First-principles data

formula, symmetry, theory, result, expt.
monoclinic OsAsTe, P21/c, r2SCAN, D_calc 10.82 g/cc; E_compound − E_competing phases -60 meV per atom; energy of cohesion 4.69 eV atom⁻¹, "density = 10.99 g/cm³ (arsenopyrite type, 298 K, X-ray density)"
KBaGdWO6, F-43m, r²SCAN+rVV10, D_calc 6.93 g/cc; E_compound − E_competing phases -18 meV per atom; energy of cohesion 6.30 eV atom⁻¹, -
cubic LiCoIn2, Fm-3m, r2SCAN, D_calc 7.57 g/cc; E_compound − E_competing phases 135 meV per atom; energy of cohesion 2.84 eV atom⁻¹; electronic density of states at the Fermi level N(EF) 0.51 per eV per atom, -
trigonal TiNb2MoC4, P3m1, r2SCAN, D_calc 7.34 g/cc; E_compound − E_competing phases 30 meV per atom; energy of cohesion 7.29 eV atom⁻¹; electronic density of states at the Fermi level N(EF) 0.20 per eV per atom, -